When ordered RhIn0.75Al0.25 (P2/m, monoclinic) is calculated with r2SCAN meta-GGA, the formation energy is -0.64 eV/atom.
When SrNb2O4 (Pbcm, orthorhombic) is calculated with r2SCAN meta-GGA, the formation energy is -2.89 eV/atom.
We ran r2SCAN meta-GGA on GeRuO4 (Cmmm, orthorhombic) and found that its formation energy is -1.45 eV/atom.
When Au4Sb4P8BrF47 (P1) is calculated with HSE06+D3, the formation energy is -2.27 eV/atom.
We ran r2SCAN meta-GGA on SrTh3Al8 (P6/mmm, hexagonal) and found that its formation energy is -0.41 eV/atom.
When half-Heusler VCoGe is calculated with r2SCAN meta-GGA, the formation energy is -0.38 eV/atom.
When LiAgAl2Se4 (I-4, tetragonal) is calculated with r²SCAN+rVV10, the formation energy is -0.98 eV/atom.
We ran DFT (PBEsol) on Zr2VAl3 (R-3m) and found that its formation energy is -0.41 eV/atom.
We ran r2SCAN meta-GGA on PdAg4Au7 (P-3m1, trigonal) and found that its formation energy is -0.05 eV/atom.
When MgBe3Po2Te2 (P-4m2) is calculated with r²SCAN+rVV10, the formation energy is -0.40 eV/atom.
When Ni7Pd2B8 (C2/m) is calculated with r2SCAN meta-GGA, the formation energy is -0.21 eV/atom.
We ran r²SCAN+rVV10 on Tl2Te (P-3m1) and found that its formation energy is -0.32 eV/atom. Experimentally, Tl2Te (C2/c) has a formation enthalpy of -19.2 kcal/mol, or -0.278 eV/atom (298 K).
We ran r²SCAN+rVV10 on ordered Ga0.25Al0.75Sb (Pmn21, orthorhombic) and found that its formation energy is -0.22 eV/atom.
We ran r2SCAN meta-GGA on GaAlP2 (Pna21) and found that its formation energy is -0.62 eV/atom.
When Fe7Co11 (Cmmm) is calculated with r2SCAN meta-GGA, the formation energy is -0.12 eV/atom.
We ran r²SCAN+rVV10 on Rb2HfSI4 (P4/mmm, tetragonal) and found that its formation energy is -1.50 eV/atom.
When Y2HfN3 (R-3m, rhombohedral) is calculated with r2SCAN meta-GGA, the formation energy is -1.95 eV/atom.
We ran r2SCAN meta-GGA on half-Heusler YAuSn and found that its formation energy is -0.96 eV/atom.
We ran r2SCAN meta-GGA on Mn4Fe3CuAs4 (Pm, monoclinic) and found that its formation energy is -0.22 eV/atom.
When RbK2SnBS5 (Cm, monoclinic) is calculated with r²SCAN+rVV10, the formation energy is -1.03 eV/atom.
When TlTm3V4O16 (P-4m2, tetragonal) is calculated with r2SCAN meta-GGA, the formation energy is -2.93 eV/atom.
When Hf3Zr3Mo4N6S8Br4F2 (P3, trigonal) is calculated with r2SCAN meta-GGA, the formation energy is -1.70 eV/atom.
When La2C (R-3m, rhombohedral) is calculated with r²SCAN+rVV10, the formation energy is -0.22 eV/atom.
We ran r2SCAN meta-GGA on BeMo2N4 (P63/mmc) and found that its formation energy is -0.37 eV/atom.
When Sc3BO6 (Pnma, orthorhombic) is calculated with r²SCANh, the formation energy is -3.57 eV/atom.
We ran r²SCAN+rVV10 on Hg3Zn3Se4S2 (Fdd2, orthorhombic) and found that its formation energy is -0.54 eV/atom.
We ran r2SCAN meta-GGA on Ti7Pt6Cu3N3 (Pm-3m, cubic) and found that its formation energy is -1.05 eV/atom.
We ran r2SCAN meta-GGA on Ni26Pt4Au2GaGe30B (Pm, monoclinic) and found that its formation energy is -0.24 eV/atom.
When YIr2O6 (C2/m, monoclinic) is calculated with r2SCAN meta-GGA, the formation energy is -1.66 eV/atom.
When TaMo5Te8 (P31, trigonal) is calculated with r2SCAN meta-GGA, the formation energy is -0.30 eV/atom.
When Bi7As9O24 (P1, triclinic) is calculated with r2SCAN meta-GGA, the formation energy is -1.33 eV/atom.
When CeYAl2O6 (R32, rhombohedral) is calculated with r²SCAN+U, the formation energy is -3.68 eV/atom.